Q: What does r²SCAN+SOC give for Br_Cl in hexagonal La₅Sn₃Cl (lanthanum tin chloride) in P6₃/mcm (site fraction 1/4)?
A: The density of states N(E) averaged over approximately EF ± 0.4 eV is 0.750 states/eV per atom.

Task: estimate the vdW-DF3-opt1 result for Sn_Ca (q = 0) in cubic intermetallic CaLaInSn in F4̄3m (32-atom supercell).
Answer: density of states N(E) averaged over approximately EF ± 0.4 eV 0.672 states/eV per atom